Computed values

[r2SCAN+rVV10] Si(100)-(2×1):H,NH₂ (one of each per dimer, NH₂ at the same end of every dimer in a row), gain peak (mostly the N-H stretch of weakly hydrogen-bonded NH bonded to Mo and Si) in the infrared difference spectrum (after less before, reacting groups only, field normal to the surface, 20 cm-1 line width) of the step N-H* + MoO2Cl2 → N-MoO2Cl* + HCl, 1.2 nm² cell (remark: not checked against measurements; the product may have lower forms): IR intensity gain per cell, expressed as a single line of equal peak height = 5.8 km/mol